Calculations on an O atom (bonded to 4 Ga; 3.41 Å from the defect) at interstitial H (charge -1; as a hydroxyl; nearest metals Ga at 2.4 Å, Ga at 2.6 Å, Ga at 2.8 Å, Ga at 2.8 Å and Ga at 2.9 Å) in amorphous-phase Ga$_2$O$_3$ with r²SCAN (remark: such values missed their lab check; a learned potential made the glass; metals trap two of the electrons) yield a ¹⁷O NMR quadrupolar coupling parameter C_Q of 2.24 MHz and an electric field gradient asymmetry parameter of 0.35.